r²SCAN+D3(BJ) gives Ga2Al4P5As (space group P3m1) (-1.5% biaxial strain in the (0001) plane) a volume per atom of 20.2 Å³/atom.